When the recoil ejection of Al from the surface of amorphous Al$_{2}$O$_{3}$ with fluorine, reconstructed (kick along the outward normal to the Al atom, which has 3 Al-O and 1 Al-F bonds to the surface and lies 2.74 Å below the highest atom, 1.11 nm² cell at 0 K, one trajectory after a recoil of 20.64 eV) is calculated with r²SCAN molecular dynamics (remark: a learned potential made the glass), the gain in potential energy (at 4.5 fs) is 1.58 eV, the gain in potential energy (at 9.26 fs) is 4.11 eV, the gain in potential energy (at 13.56 fs) is 6.45 eV, the gain in potential energy (at 19.34 fs) is 9.49 eV, the gain in potential energy (at 26.11 fs) is 12.01 eV and the gain in potential energy (at 32.48 fs) is 13.10 eV.

We ran LAK on r²SCAN geometries on CdTe (F-43m) with Li on 3.12% of the Cd sites (4.5×10²⁰ cm⁻³) (periodic array of neutral dopants, at the undoped r2SCAN+rVV10 lattice, no spin-orbit coupling) (remark: the same calculation in HSE06 missed its lab check) and found that its rise of the absorption edge is 0.302 eV, its optical effective mass of the holes is 0.639 m_e and its unscreened plasma energy is 0.987 eV.

When the reaction Zr(CH3)2Cp2* → Zr(cyclo[CCHCHCHCH])(CH3)2(Cp)* + H* on Si-terminated ZrSi2(021) (axes c < a < b) is calculated with harmonic transition-state theory on r²SCAN+rVV10//rev-vdW-DF2 (remark: the same calculation in rev-vdW-DF2 missed its lab check on barriers; a lower path, on which other bonds change too, may exist), the log10 of the forward rate constant in s⁻¹ (200 °C) is -0.1, the log10 of the forward rate constant in s⁻¹ (300 °C) is 1.9, the log10 of the forward rate constant in s⁻¹ (400 °C) is 3.4, the log10 of the backward rate constant in s⁻¹ (300 °C, per site at unit coverages) is -5.1 and the log10 of the reaction probability per collision from the gas (300 °C) is -4.8.

When an Al vacancy near the interface of pseudomorphic Al$_{0.5}$Ga$_{0.5}$N on GaN(0001) (3.5 Å into the Al0.5Ga0.5N from interface 2, the N face, (000-1), of GaN against Al0.5Ga0.5N, at a site bonded to 4 N) is calculated with HSE06 (remark: one site in one model; the defect moves or rebonds away from this site; not converged with the cell's size; this method missed its lab check), the effective correlation energy U (charge +3) is 1.03 eV.

When a single Zr adatom on W(100) is calculated with transition-state theory on PBEsol with r²SCAN+rVV10's prefactor (remark: the same calculation in r2SCAN+rVV10 missed its lab check on barriers), the rate per path of hopping in the easiest direction (25 °C) is 1.4e-08 s⁻¹, the rate per path of hopping in the easiest direction (100 °C) is 0.00017 s⁻¹, the rate per path of hopping in the easiest direction (250 °C) is 8.1 s⁻¹ and the rate per path of hopping in the easiest direction (400 °C) is 3100 s⁻¹.

We ran DD-PBE0 on HSE06 geometries on Fe on Ga's site next to Zn on Ga's site in beta-Ga2O3 (C2/m) (charge +2, spin 3, on the Ga site with 4 O at a mean 1.84 Å and the Ga site with 6 O at a mean 2.00 Å, about C1 symmetry, nucleus: O with 2 Ga at 1.91 to 2.05 Å and 1 Zn at 2.00 Å, 4.7 Å from the atom with the most spin) (remark: the ground state is unsure) and found that its isotropic ¹⁷O hyperfine coupling a is -11.7 MHz, its axial ¹⁷O hyperfine coupling b (A∥ = a + 2b) is -19.2 MHz, its quadrupole coupling eQVzz/h of ¹⁷O is -10.0 MHz and its net spin on the atom (in its Voronoi cell) is 0.738 electrons.

We ran r²SCAN on r²SCAN+rVV10 geometries on an N atom (in C4H10N; bonded to 2 C, and to 2 Zn of the surface) of the adsorbed product of the step SiH2(NEt2)2 → SiH2(NEt2)* + NEt2* on wurtzite (B4) ZnO with a bare (10-10) surface (coverage 0.75 per nm²) (remark: the product may have lower forms) and found that its Bader charge of N (ground state) is -1.19 e, its Bader charge of N (with the core hole, counting its charge) is -1.17 e and its adsorbate's gain of Bader electrons with the core hole (which overstates the charge transfer) is 0.39.

When 3/4-ML F-covered AlN(0001) (ML = one F per top Al) (1.00 nm² cell) is calculated with HSE06//r²SCAN+rVV10 (remark: the polar slab has an unscreened field), the highest occupied level of the slab's upper half (relative to vacuum) is -9.02 eV and the lowest unoccupied level of the slab's upper half (relative to vacuum) is -3.43 eV.